Computed values

Calculations on a freestanding 0.7-nm-thick (110)-oriented thin film of niobium (Nb) (space group Im-3m) (slab of 3 atomic layers, ordered F adlayer (6.4 atoms/nm²) on the top surface) with PBEsol on rescaled r2SCAN geometries (remark: not checked against measurements) yield an adsorption energy per F atom (against ½ F2, negative if bound, without zero-point energy) of -4.68 eV.